* Si0.5Ge0.5(100)(2×1) with one H at each end of every dimer, after taking up 2.4 × 10¹⁴ HCl/cm², recoil ejection of GeH2 from the surface, kick along the outward normal to the group GeH2 as a whole, which has 2 Ge-Si bonds to the surface and whose Ge lies 3.18 Å below the highest atom, 1.22 nm² cell at 0 K, one trajectory after a recoil of 6.415 eV: r2SCAN molecular dynamics max. GeH2 restoring force 3.43 eV/Å, distance risen by the GeH2 when the restoring force peaks 1.15 Å, polar ejection angle θ of GeH2 at the moment of escape 14 °, E_trans,∥(GeH2) on clearing the surface 0.01 eV, ro-vibrational KE of GeH2 upon detachment from the surface 0.20 eV, substrate kinetic energy as GeH2 escapes from the surface 1.07 eV